Simulation summary

Formula  Symmetry  Functional  Result
hexagonal strontium calcium silicide (SrCaSi)  P-62m  DFT (r2SCAN)  lightness (L*) 76; redness (a*) -2; CIE b* 3; colour coordinate C* (CIELAB) 4
tetragonal strontium rhodium gallium germanide (SrRh2GaGe)  P4/nmm  DFT (r2SCAN)  ρλ product along the least favorable axis 23.1 ×10⁻¹⁶ Ω m²
monoclinic gallium uranium iodide (GaUI6)  C2/m  r2SCAN+rVV10  mean atoms-in-molecules (AIM) charge on Ga 0.70 e; mean atoms-in-molecules (AIM) charge on U 1.94 e; mean atoms-in-molecules (AIM) charge on I -0.44 e
Y6PtI10  P-1  r2SCAN + spin-orbit coupling  spin splitting ΔE_VB 0.00 meV; VB spin-splitting coefficient α 0.00 eV Å; spin splitting Δ_CB 0.00 meV; conduction band spin splitting parameter α_c 0.00 eV Å